Computed values

Within HSE06 on r²SCAN geometries, a Zn atom (bonded to 5 O; 3.82 Å from the defect) at an O vacancy holding one H (charge +1; as H on metal; the missing O was bonded to 2 In, 1 Ga and 1 Zn; nearest metals Ga at 1.7 Å, In at 2.4 Å, Zn at 2.6 Å, In at 2.8 Å and Zn at 3.2 Å) in amorphous form of InGaZnO₄ (remark: such values missed their lab check; a learned potential made the glass) is found to have a ⁶⁷Zn quadrupolar coupling constant C_Q of 41.3 MHz.
A Zn atom (bonded to 4 O; 3.33 Å from the defect) at an O vacancy (charge 0; the missing O was bonded to 3 In; nearest metals In at 1.5 Å, In at 2.1 Å, In at 2.5 Å, Zn at 2.8 Å and Zn at 3.3 Å) in amorphous In-Ga-Zn oxide (In:Ga:Zn = 4:2:3) was studied in HSE06 on r²SCAN geometries (remark: such values missed their lab check; a learned potential made the glass), where its ⁶⁷Zn quadrupolar coupling constant C_Q equals 27.2 MHz.
Within DFT (r2SCAN), a Zn atom (bonded to 4 O; 3.60 Å from the defect) at interstitial H (charge -1; as a hydroxyl; nearest metals Ga at 2.4 Å, In at 2.7 Å, In at 2.9 Å, Zn at 2.9 Å and In at 3.1 Å) in amorphous multicomponent oxide with In, Ga and Zn cations in a mole ratio of 2:1:1 (remark: such values missed their lab check; a learned potential made the glass; the structure isn't a minimum in HSE06; it may ionize in a larger cell; metals trap two of the electrons, and in HSE06 such forms are almost never as stable as charge +1; includes a lasting rearrangement of the glass) is found to have a ⁶⁷Zn quadrupolar coupling constant C_Q of 19.4 MHz and a η (EFG) of 0.88.
Within LAK on r²SCAN geometries, a Zn atom (bonded to 4 O; 2.66 Å from the defect) at interstitial H (charge -1; as H on metal; nearest metals Zn at 1.7 Å, Zn at 1.7 Å, Zn at 2.6 Å, Zn at 2.6 Å and Zn at 2.7 Å) in amorphous In-Zn oxide (In:Zn = 1:3) (remark: such values missed their lab check; a learned potential made the glass; usually not the lowest form at this charge) is found to have a ⁶⁷Zn quadrupolar coupling constant C_Q of 14.7 MHz.
Within DFT (r2SCAN), a Zn atom (bonded to 4 O; 3.82 Å from the defect) at an O vacancy holding two H (charge 0; as two H on metals; the missing O was bonded to 4 Zn; nearest metals Zn at 1.9 Å, Zn at 2.0 Å, Zn at 2.1 Å, Zn at 2.1 Å and Zn at 3.7 Å) in amorphous multicomponent oxide with In, Ga and Zn cations in a mole ratio of 1:1:4 (remark: such values missed their lab check; a learned potential made the glass; includes a lasting rearrangement of the glass) is found to have a ⁶⁷Zn quadrupolar coupling constant C_Q of 25.7 MHz and a η (EFG) of 0.35.
Within LAK on r²SCAN geometries, a Zn atom (bonded to 4 O at 1.92 to 2.06 Å) (the higher in coupling of 2 such) in amorphous In-Zn mixed oxide with a molar In-to-Zn ratio of 1:5 (melt-quench model no. 1, without defects) (remark: such values missed their lab check; a learned potential made the glass) is found to have a ⁶⁷Zn quadrupolar coupling constant C_Q of 26.8 MHz.
Within LAK on r²SCAN geometries, a Zn atom (bonded to 4 O; 2.14 Å from the defect) at an O vacancy (charge 0; the missing O was bonded to 2 In, 1 Ga and 1 Zn; nearest metals Ga at 1.6 Å, In at 1.7 Å, Zn at 2.1 Å, In at 2.5 Å and In at 3.5 Å) in amorphous In-Ga-Zn oxide (In:Ga:Zn = 2:3:1) (remark: such values missed their lab check; a learned potential made the glass) is found to have a ⁶⁷Zn quadrupolar coupling constant C_Q of 32.4 MHz.
Within HSE06 on r²SCAN geometries, a Zn atom (bonded to 5 O; 3.30 Å from the defect) at interstitial H (charge +1; as a hydroxyl; nearest metals Zn at 2.3 Å, In at 2.6 Å, In at 2.7 Å, In at 2.7 Å and Zn at 3.0 Å) in amorphous In-Ga-Zn oxide (In:Ga:Zn = 5:1:3) (remark: such values missed their lab check; a learned potential made the glass) is found to have a ⁶⁷Zn quadrupolar coupling constant C_Q of 16.8 MHz.
A Zn atom (bonded to 4 O; 3.15 Å from the defect) at an O vacancy holding two H (charge +2; as one H on metal and a hydroxyl; the missing O was bonded to 2 In, 1 Ga and 1 Zn; nearest metals Zn at 1.9 Å, In at 2.2 Å, Ga at 2.4 Å, In at 2.6 Å and Zn at 3.2 Å) in amorphous In-Ga-Zn oxide (In:Ga:Zn = 2:1:2) was studied in DFT (r2SCAN) (remark: such values missed their lab check; a learned potential made the glass; the sign means little, as η is near 1), where its ⁶⁷Zn quadrupolar coupling constant C_Q equals -21.4 MHz and its η (EFG) equals 0.93.
A Zn atom (bonded to 4 O; 2.88 Å from the defect) at interstitial H (charge +1; as a hydroxyl; nearest metals Zn at 2.2 Å, Zn at 2.4 Å, Zn at 2.5 Å, Ga at 2.7 Å and Zn at 2.9 Å) in amorphous Ga-Zn oxide (Ga:Zn = 2:1) was studied in HSE06 on r²SCAN geometries (remark: such values missed their lab check; a learned potential made the glass; the sign means little, as η is near 1), where its ⁶⁷Zn quadrupolar coupling constant C_Q equals 13.3 MHz.
Within DFT (r2SCAN), a Zn atom (bonded to 4 O; 2.88 Å from the defect) at interstitial H (charge -1; as H on metal; nearest metals Ga at 1.6 Å, Ga at 2.5 Å, Zn at 2.8 Å, Zn at 2.9 Å and Zn at 3.4 Å) in amorphous multicomponent oxide with In, Ga and Zn cations in a mole ratio of 1:3:2 (remark: such values missed their lab check; a learned potential made the glass; usually not the lowest form at this charge; includes a lasting rearrangement of the glass) is found to have a ⁶⁷Zn quadrupolar coupling constant C_Q of 27.4 MHz and a η (EFG) of 0.31.
A Zn atom (bonded to 4 O at 1.93 to 2.08 Å) in amorphous Ga-Zn mixed oxide with a molar Ga-to-Zn ratio of 1:5 (melt-quench model no. 2, without defects) was studied in HSE06 on r²SCAN geometries (remark: such values missed their lab check; a learned potential made the glass), where its ⁶⁷Zn quadrupolar coupling constant C_Q equals 18.9 MHz.